Computed values

Crystal	Symmetry	Method	Density of states within about 0.2 eV of the Fermi level [states/eV per atom]
hexagonal WNbTiN3	P-6	DFT (LDA)	0.073